First-principles data

Formula; Space group; System; Functional; Remark; Energy of substitution [eV]
ordered GeS0.375Se0.625; No. 6; As_S defect (site 2 of 3), 1 in 6; SOGGA; doubtful: it includes the strain energy of another functional's geometry; 1.16
BaMg5Al2; No. 71; Si_Al defect, 1 in 16; DFT (r2SCAN); -; -0.49
In2Se; P-3m1; Cd substituting for In, 1 in 18; OFR2; doubtful: it includes the strain energy of another functional's geometry; -0.09
alpha-Ge3N4; -; Nb_Ge defect (site 2 of 2), 1 in 12; DFT (r2SCAN); -; -0.20